Simulation summary

Formula & System & Theory & Remark & Log10 of an upper bound on the total one-step unimolecular decomposition rate in s⁻¹ (100 °C) \\
\hline
gaseous Pt(PF3)4 & 10 Pa in N$_2$ carrier gas at 100 Pa & unimolecular rate theory on CCSD(T)//PBE0-D3(BJ) & the same calculation in ωB97M-V missed its lab check on main-group rates & 4.7 \\